Si, As interstitial
functional: r²SCAN with HSE06 band edges
remark: a lower state may be missing
maximum stable charge state: 1 e
lowest thermodynamically stable charge state: -1 e

ordered In$_{0.125}$Al$_{0.875}$N (Cm), Na interstitial, alloy with ordered site occupancies
functional: r²SCAN with HSE06 band edges
remark: a lower state may be missing
maximum stable charge state: 1 e
lowest thermodynamically stable charge state: 0.00 e

2H-MoS$_2$ (P6$_3$/mmc), substitutional Na on the Mo site
functional: DD-RSH-CAM
maximum stable charge state: 0.00 e

tungstenite (WS$_2$) (P6$_3$/mmc), substitutional Ca on the W site
functional: HSE06
maximum stable charge state: 0.00 e
lowest thermodynamically stable charge state: -2 e

rutile TiO$_2$ (P4$_2$/mnm), Ni interstitial
functional: r²SCAN with HSE06 band edges
remark: a lower state may be missing; a further charge may be stable
maximum stable charge state: 4 e
lowest thermodynamically stable charge state: 0.00 e

B3 AlP, Na interstitial
functional: HSE06
remark: a lower state may be missing; this method missed its lab check
maximum stable charge state: 1 e
lowest thermodynamically stable charge state: 0.00 e

ZnInGaO$_4$ (R3m), substitutional Mg on the Ga site
functional: DD-RSH-CAM
remark: a lower state may be missing; the carriers may be the host's own; a charge may not be stable; a further charge may be stable; this method missed its lab check
maximum stable charge state: 1 e

HfO$_2$ (Pca2$_1$), substitutional S on the O site, at the 4a Wyckoff position with 3 Hf + 1 O neighbours, average distance 2.21 Å
functional: r²SCAN with HSE06 band edges
remark: a further charge may be stable
maximum stable charge state: 4 e
lowest thermodynamically stable charge state: 0.00 e

cubic SrTiO3 (Pm-3m), interstitial Cl
functional: HSE06
remark: a lower state may be missing; the guest may have taken a host atom's site; this method missed its lab check
maximum stable charge state: 1 e
lowest thermodynamically stable charge state: -1 e

AlN, Cr interstitial
functional: HSE06
remark: a lower state may be missing; this method missed its lab check
maximum stable charge state: 3 e
lowest thermodynamically stable charge state: 0.00 e

C40 MoSi$_2$, Cu interstitial
functional: DD-RSH-CAM
remark: a lower state may be missing; this method missed its lab check
maximum stable charge state: 1 e
lowest thermodynamically stable charge state: 0.00 e

h-BN, substitutional Na on the B site
functional: DD-RSH-CAM
remark: a charge may not be stable
maximum stable charge state: 1 e
lowest thermodynamically stable charge state: -2 e

ZrO2 (Pca21), Gd on Zr's site
functional: r²SCAN with HSE06 band edges
remark: the carriers may be the host's own; a charge may not be stable; this method missed its lab check
maximum stable charge state: 1 e

alpha-GeSe (Pnma), interstitial O
functional: DD-RSH-CAM
remark: a lower state may be missing; a further charge may be stable; a charge may not be stable; this method missed its lab check
maximum stable charge state: 0.00 e
lowest thermodynamically stable charge state: -2 e

ordered Hf$_{0.5}$Zr$_{0.5}$O$_2$ (P-1), Ta interstitial, alloy with ordered site occupancies
functional: HSE06
remark: a lower state may be missing; a further charge may be stable; this method missed its lab check
maximum stable charge state: 5 e
lowest thermodynamically stable charge state: 0.00 e

AlSb, substitutional As on the Al site
functional: HSE06
remark: a charge may not be stable
maximum stable charge state: 2 e